Formula  Case  Theory  Remark  Product energy relative to the separated reactants [eV]
Si(100)-(2×1), with one F on each dimer atom  etch step F2(g) → F (on a further Si) + F (on the site's neighbour Si), with the surface's As-Si and Si-Si parted (the first reaction of F2 near the Si-Si back bond of (*Si)2(*SiF)SiF; doped with As; As in place of a subsurface Si, two bonds from the site), 1.18 nm² cell  r2SCAN+rVV10  not checked against measurements; a state is metallic, and so sensitive to the k-mesh; for very heavy doping, and the dopant's effect is uncertain by about 0.1 eV  -7.51